Crystal	Symmetry	Case	Theory	Result
Se2Sn3Te	Pnma	temperature: 600, bands: hse06, carriers: electrons, doping: 19	strained cells' levels (r²SCAN, without spin-orbit coupling)	electrons' deformation potential 3.1 eV
Mg2TaN3	Cmc21	-	r²SCAN, of the electrons alone, at long wavelengths	birefringence 0.083; refractive index 2.211
CoNi5Si2	P4/mmm	-	r²SCAN, harmonic	lowest optical phonon at Γ (negative if imaginary) by r2SCAN 151 cm⁻¹; highest phonon at Γ without the LO shift by r2SCAN 344 cm⁻¹; lowest phonon among the waves that double the cell (negative if imaginary) by r2SCAN 80 cm⁻¹; most imaginary phonon (negative, or 0 if there is none) by r2SCAN 0 cm⁻¹; top of the phonon spectrum by r2SCAN 359 cm⁻¹; mean phonon frequency by r2SCAN 237 cm⁻¹
Ca2LuCu2Si2S	R-3m	-	r²SCAN	magnetic moment 0.0 μB per atom
Cs2SiTe3	C2/m	-	r²SCAN+rVV10	volume 44 Å³ per atom
ordered Sn0.5Ge0.5Te	Cc	-	perturbation theory (r²SCAN)	electronic permittivity, as AMSET was given it 30.5
Al4Be6NaO15Sb	R3m	-	r²SCAN	formation energy -2.8 eV per atom
Bi6Sb2SeSn	R3m	-	r²SCAN+rVV10	formation energy -0.1 eV per atom